Computed values

Crystal, Case, Method, Remark, q_IAO(Al) in the ground state [e]
all-amorphous ZrO2-on-Al2O3 stack, Al atom (bonded to 4 O at 1.73 to 1.75 Å; 5.6 Å into the amorphous Al2O3 from the interface) in a stack, hybrid DFT (HSE06), one small model of the interface, 1.37